Computed values

[HSE06] NiVP2 [P63/mmc, No. 194]: formation energy = -0.72 eV atom⁻¹
[r2SCANh] In4PAsSb2 [Pmm2, No. 25], under 1.5 GPa: volume per atom = 29.9 Å3/atom
[LDA+U] Ag3VS3Se [R3m]: hole effective mass (harmonic mean over directions) = 0.612 m₀
[BEEF-vdW] CsRbAu2F8 [Imm2, No. 44]: hole effective mass (harmonic mean over directions) = 3.852 m₀